{"formula": "Mg1 Mn1 Sc4 Se8 (110) surface", "sg": "F-43m", "xc": "r²SCAN", "NH3 adsorption energy ΔE_ads in the molecular state from r2SCAN [eV]": -1.29}
{"formula": "Be1 Ca15 O20 Zn4", "sg": "P1", "xc": "r²SCANh", "cell volume per atom [Å^3/atom]": 12.9}
{"formula": "Zn3Ti2GeN6", "sg": "Cm", "case": "(010) surface", "xc": "r²SCAN", "specific surface energy [J m-2]": 1.79}
{"formula": "Ba1 O4 Sc1 Y1", "sg": "Pnma", "xc": "r²SCAN", "bulk modulus K [GPa]": 134}
{"formula": "Li8 Nb1 O6", "sg": "P-1", "xc": "r²SCAN", "mass per unit volume [g/cc]": 3.13, "energy relative to competing phases [meV atom⁻¹]": 57, "atomization energy per atom [eV/atom]": 4.59}
{"formula": "Al1 B4 Sc1", "sg": "P6/mmm", "xc": "r²SCAN", "mass per unit volume [g/cc]": 3.48, "atomization energy per atom [eV/atom]": 5.88, "electronic DOS g(EF) [per eV per atom]": 0.177}
{"formula": "Al2 Ge1 Mg1 N4 (102) surface", "sg": "I-42m", "xc": "r²SCAN", "valence band maximum below the vacuum level [eV]": 5.13}
{"formula": "F20 Nb6 Sr3", "sg": "P-3m1", "xc": "r²SCAN", "magnetic moment [μ_B/atom]": 0.00}
{"formula": "Mg3BiN", "sg": "P63/mmc", "xc": "r²SCAN", "cell volume per atom [Å^3/atom]": 17.7}
{"formula": "Cu1 Li15 Ni4 O32 P8", "sg": "P1", "xc": "r²SCAN+U", "bulk modulus K [GPa]": 61}
{"formula": "As2 Be3 Cs4 S2", "sg": "Cccm", "xc": "HSEsol", "magnetic moment [μ_B/atom]": 0.00}
{"formula": "KZnBe3AsTe3", "sg": "P3m1", "case": "(11-20) surface", "xc": "r²SCAN", "valence band maximum below the vacuum level [eV]": 4.73}
{"formula": "Be5 Sb2 Te4", "sg": "Pnma", "xc": "r²SCAN+rVV10", "elastic shear modulus [GPa]": 41, "elastic modulus (E) [GPa]": 99}
{"formula": "Fe3 Ga1 Ge2", "sg": "P6/mmm", "xc": "r²SCAN", "cell volume per atom [Å^3/atom]": 14.5}
{"formula": "Ni1 O4 Zn2", "sg": "P4_122", "xc": "derived from HSE06, and from the study of doping limits (r²SCAN, against HSE06's band edges)", "energy difference between the n-type and p-type doping limits [eV]": 0.89}
{"formula": "Co1 Ga5 Sm1 (113) surface", "sg": "P4/mmm", "case": "without spin polarization", "xc": "r²SCAN", "specific surface energy [J m-2]": 1.23}
{"formula": "Al3 Cu2", "sg": "P-3m1", "xc": "r²SCAN", "bulk modulus K [GPa]": 118}
{"formula": "Ir1 O1 Sc3", "sg": "Cmcm", "xc": "r²SCAN", "cell volume per atom [Å^3/atom]": 16.1}
{"formula": "Sr6Pb12(OH)4S15Br2", "sg": "C2/m", "xc": "vdW-DF3-opt2", "magnetic moment [μ_B/atom]": 0.00}
{"formula": "MoZn4In7Sn4Sb16", "sg": "P-4", "xc": "r²SCAN+rVV10", "elastic shear modulus [GPa]": 18, "elastic modulus (E) [GPa]": 49}
{"formula": "Ga6 Ge2 S14 Zn1", "sg": "C2", "xc": "r²SCAN", "magnetic moment [μ_B/atom]": 0.00}
{"formula": "Ba1 Cd1 O1 Te1", "sg": "R3m", "xc": "HSE06+D3", "heat of formation [eV/atom]": -1.69}
{"formula": "Cs2 Ge5 La4 Se7 Y2", "sg": "P1", "xc": "PBEsol", "magnetic moment [μ_B/atom]": 0.00}
{"formula": "Ag1 P2 S6 Ti1", "sg": "C2", "xc": "r²SCAN+rVV10", "remark": "the magnetic order is undecided", "magnetic moment [μ_B/atom]": 0.10}
{"formula": "Ag6 Cl12 Rb1", "sg": "R-3", "xc": "r²SCAN+rVV10", "heat of formation [eV/atom]": -0.78}
{"formula": "Sb3 Sc2 Zn1 Zr3", "sg": "P6_3/mcm", "xc": "r²SCAN+rVV10", "heat of formation [eV/atom]": -0.84}
{"formula": "Bi1 Si15 Ti48", "sg": "P-6m2", "xc": "r²SCAN", "mass per unit volume [g/cc]": 4.86, "energy relative to competing phases [meV atom⁻¹]": 68, "atomization energy per atom [eV/atom]": 5.08, "electronic DOS g(EF) [per eV per atom]": 0.81}
{"formula": "Br1 Cs1 Pb30 Se30", "sg": "R-3", "xc": "HSEsol", "magnetic moment [μ_B/atom]": 0.00}
{"formula": "Cl1 F2 Sc1 (100) surface", "sg": "P4/mmm", "xc": "r²SCAN+rVV10", "remark": "about 0.5 eV more on a face of like energy", "electron affinity (semilocal DFT) [eV]": 4.95, "depth of the valence band maximum below the vacuum level in semilocal DFT [eV]": 9.62}
{"formula": "Ge1 O8 Pt3 (201) surface", "sg": "C2/m", "xc": "r²SCAN", "specific surface energy [J m-2]": 1.28}
{"formula": "Be2 Rb2 Te4 Zn1", "sg": "Ibam", "xc": "r²SCAN+rVV10", "magnetic moment [μ_B/atom]": 0.00}
{"formula": "Ti12Mo4N15", "sg": "P-3m1", "xc": "r²SCAN", "H adsorption energy (r2SCAN) [eV]": -0.99}